Q: What does HISS give for interstitial H in amorphous InGaZnO4 of low density (4.75 g/cm³) (168-atom sample no. 5, Fermi level at the conduction band minimum, against ½H2) (remark: a learned potential made the glass; the activation energy is too high, to judge by measurements)?
A: The lowest formation energy plus long-range migration barrier (charge +1) is 1.07 eV.

Task: estimate the HISS result for an O vacancy in amorphous In-Ga oxide (In:Ga = 2:1) (mean over samples, Fermi level at the conduction band minimum, against ½O2) (remark: a learned potential made the glass; not checked against measurements).
Answer: lowest formation energy plus long-range migration barrier (charge +2) 3.65 eV